First-principles data

Calculations on WO(AsO4) in #15 with r2SCAN+U yield a size of the spin moment per tungsten atom with spin-orbit interaction included of 0.41 μ_B.
Calculations on Cu2PuCl8 in #2 with r2SCAN+rVV10 yield a size of the spin moment per copper atom with spin-orbit interaction included of 0.56 μ_B, a size of the spin moment per plutonium atom with spin-orbit interaction included of 3.62 μ_B and a total spin moment (SOC included) of 1.86 μB per formula unit.